Computed values

DFT (r2SCAN) run on a-InGaZnO4 model prepared by cooling at 270 K/ps, O vacancy holding two H (charge +2) (remark: not checked against measurements; a learned potential made the glass; with the core hole its sign may differ; some sites include a lasting rearrangement of the glass) finished: scatter (1σ) of the initial-state O 1s binding-energy shift (among 8 sites, each averaged over the O other than a hydroxyl's within 4 Å of the defect, relative to the same atoms without it) = 0.10 eV